DFT results

tetragonal Co2NiAl (I-4m2, no. 119) was studied in PBEsol+SOC, where its net magnetic moment equals 0.65 μB per atom. Within hybrid DFT (HSE06), Ca3Al2Si2 (Immm) is found to have a calculated band gap of 0.00 eV. Within hybrid DFT (HSE06), Cu_Ni[0] in cubic ScNi4Cu (F-43m, no. 216) (24-atom host supercell, chemical potentials taken from the elemental phases) (remark: doubtful: it includes the strain energy of another functional's geometry) is found to have a formation energy of 0.07 eV. Al_Rh[0] in tetragonal Rh2CuAl (P4/mmm, no. 123) (32-site supercell) was studied in DFT (r2SCAN), where its density of states within about 0.4 eV of the Fermi level equals 0.664 states/eV per atom. Ir substituting for Co in TiCoNiZn (I-4m2) (1 in 8) was studied in DFT (r2SCAN), where its density of states within about 0.4 eV of the Fermi level equals 0.516 states/eV per atom. tetragonal ScAsTe (P4/nmm, no. 129) was studied in DFT (r2SCAN), where its lattice constant a equals 3.910 Å, its lattice constant c equals 8.772 Å, its density equals 6.128 g/cm³, its mean distance to the nearest neighbour equals 2.883 Å and its shortest distance between two atoms equals 2.765 Å. Ag substituting for Ir in Hf2Ir (I4/mcm) (25% Ag) was studied in DFT (PBEsol), where its density of states within about 0.4 eV of the Fermi level equals 1.117 states/eV per atom. Within DFT-LDA, the (101) facet of tetragonal YNi2Cu4 (I4/mmm, no. 139) (7.6-Å-thick slab) is found to have a work function of 4.90 eV. Measurements on bulk Mg2Si (antifluorite, Fm-3m) find a band gap of 0.77 eV (0 K, indirect). The (10-10) facet of hexagonal Mg2Si (magnesium silicide) (P-62m, no. 189) (12.2-Å-thick slab) was studied in r²SCAN+rVV10, where its calculated band gap equals 0.00 eV. A sheet of KSnFBr2 (P21/m) (2 layers) was studied in SCAN, where its electron affinity equals 2.85 eV. monoclinic Al5GaSi6P6 (Cm, no. 8) was studied in DFT (PBEsol), where its formation energy equals -0.32 eV per atom. Al_i[0] in monoclinic In5Al2P4Sb3 (Cm, no. 8) (42-atom host supercell, chemical potentials taken from the elemental phases) was studied in DFT (PBEsol), where its formation energy equals 1.93 eV. Within DFT (PBEsol), FeRh2Ge (I4/mmm) (remark: without LO-TO splitting) is found to have a highest zone-center phonon frequency of 227 cm⁻¹. Cl_C (next to 3 Hf, 1 Nb and 2 V) in triclinic VHf2NbC4 (P-1, no. 2) (1 of 16 replaced) was studied in r²SCAN+SOC (remark: doubtful: it includes the strain energy of another functional's geometry), where its substitution energy equals 0.18 eV. A neutral Si vacancy in Nb5Fe4Si4 (I4/m) (26-atom cell, from the pure elements) was studied in hybrid DFT (HSE06) (remark: doubtful: it includes the strain energy of another functional's geometry), where its formation energy equals -5.57 eV. Within DFT (PBEsol), a film with its surfaces parallel to the (100) planes of SrCa2Zn2 (approximately 9 Å thick, indexed in the ordered unit cell, with Li on the outermost Ca sites) is found to have a work function of 2.77 eV.